Computed values

According to TASK, interstitial H near the SiO<sub>2</sub>/4H-SiC interfaces on both polar faces (1.5 Å into the amorphous SiO2 from interface 2, the C face, (000-1), of 4H-SiC against SiO2, bonded to 2 O at charge +1, bonded to 1 O at charge -1) (remark: one site in one model; a metastable level in HSE06; the H stays a proton, with its electrons on the stack's own atoms; the same calculation in HSE06 missed its lab check) has a (+1/0) charge transition level above the VBM of 4H-SiC of 1.59 eV.